Calculations on monoclinic S2Se4Sn2Ti (space group C2/m) with r2SCAN+D3(BJ) yield a mean distance from Sn to its 6 nearest neighbours of 2.628 Å.